Simulation summary

With r2SCAN molecular dynamics, we obtain for one impact of a neutral 25 eV Cl atom on clean Si(100)-p(2×2) (buckled dimers) + 13.5 F/nm² (at normal incidence onto a 0 K slab, aimed 0.1 Å from the highest Si, flight line 1.30 Å from F (height 0.8 Å above the top) and 1.50 Å from F (height 0.6 Å above the top)) (remark: one trajectory, not a mean) a kinetic energy of the atoms that stay (at the run's end, after 334 fs) of 8.96 eV, a gain in potential energy (at the run's end, after 334 fs) of 10.06 eV and an energy carried off by the damping that stands for the surrounding solid (at the run's end, after 334 fs) of 6.32 eV.
With r2SCAN molecular dynamics, we obtain for one impact of a neutral 50 eV Ar atom on (2×1)-reconstructed Si$_{0.5}$Ge$_{0.5}$(100) surface with every dimer atom capped by a single Cl (normal incidence at 0 K, aimed 0.1 Å off the highest Si, the path missing an Cl 1.9 Å above the top by 0.64 Å and a top-level Si by 0.10 Å) (remark: the slab is thin for this impact; one trajectory, not a mean) a kinetic energy of the atoms that stay (at the run's end, after 614 fs) of 7.96 eV, a gain in potential energy (at the run's end, after 614 fs) of 18.07 eV and an energy carried off by the damping that stands for the surrounding solid (at the run's end, after 614 fs) of 22.67 eV.